First-principles data

[r2SCAN meta-GGA] F-decorated Σ5 (210)[001] symmetric tilt grain boundary in bcc W, with 1.11 solute atoms per square nanometre (remark: this method missed its lab check): minimum segregation energy over all sites, relative to the most stable bulk W site (negative if bound) = -3.45 eV